Calculated properties

When the reaction [C6H5N]H* + HfCl4 → [C6H5N]HfCl3* + HCl at a full inhibitor layer of aniline (bound by aniline + NH2* → C6H6N* + NH3; 3.8 per nm²), less one molecule per cell, on aminated monoclinic HfO2(001), with 3.8 bridging NH2 and 3.8 bridging OH per nm² (1.06 nm² cell) is calculated with rev-vdW-DF2//r²SCAN+rVV10 (remark: not checked against measurements; the slab has a lower form), the reaction energy (from the separated reactants to the separated products) is -0.13 eV.